{"compound": "AgCuTh2N2Te2", "space_group": "P-4m2", "method": "HSE06", "calculated energy band gap [eV]": 2.13}